DFT results

Fe4GaS8 (F-43m, cubic) was studied in DFT (PBEsol), where its magnetic moment equals 0.00 μ_B/atom.
Within r2SCAN meta-GGA, LiAlB4C4 (C2/m) is found to have a magnetic moment of 0.00 μ_B/atom.
Within r2SCAN meta-GGA, Sr2YBiSe5 (P4/mmm, tetragonal) is found to have a magnetic moment of 0.00 μ_B/atom.
Within r2SCAN meta-GGA, CsLiSn2 (Fd-3m) is found to have a magnetic moment of 0.00 μ_B/atom.
ErZrSbO5 (C2/m, monoclinic) was studied in r2SCAN+rVV10 (remark: 4f moments left out), where its magnetic moment equals 0.00 μ_B/atom.
Within r2SCAN+rVV10, Ag2CuVTe4 (P-42m, tetragonal) is found to have a magnetic moment of 0.00 μ_B/atom.
BiGeSe4 (P-1) was studied in r2SCAN+rVV10, where its magnetic moment equals 0.00 μ_B/atom.
Within r2SCAN+rVV10, Ni2Sb2Te5 (R-3m, rhombohedral) is found to have a magnetic moment of 0.00 μ_B/atom.
Li2BeTc4N8 (R-3m) was studied in r2SCANh, where its magnetic moment equals 0.00 μ_B/atom.
MnSb2Se5 (P3, trigonal) was studied in r2SCAN+rVV10 (remark: the magnetic order is undecided), where its magnetic moment equals 0.37 μ_B/atom.
Within r2SCANh, γ-In2Se3 (P61) is found to have a magnetic moment of 0.00 μ_B/atom.
Within r2SCAN+U, Mg7V5O12 (Cm) is found to have a magnetic moment of 0.00 μ_B/atom.